Calculated properties

Calculations on an O atom (bonded to 2 Ga; 2.30 Å from the defect) at an O vacancy holding two H (charge +2; as one H on metal and a hydroxyl; the missing O was bonded to 2 In and 2 Zn; nearest metals In at 1.9 Å, In at 2.1 Å, Zn at 2.4 Å, Zn at 3.1 Å and Ga at 3.6 Å) in amorphous InGaZnO4 of low density (5.53 g/cm³) with LAK on r²SCAN geometries (remark: such values missed their lab check; a learned potential made the glass) yield a ¹⁷O C_Q of -5.49 MHz.